Simulation summary

r2SCAN gives UOs4P12 (space group Im-3) a spin polarisation at Fermi level of 86 %.

r2SCAN predicts that Ba6AuP (space group P-31c) has a spin polarisation at Fermi level of -24 %.

r2SCAN predicts that Ba8AgGa2 (space group C2/m) has a spin polarisation at Fermi level of -4 %.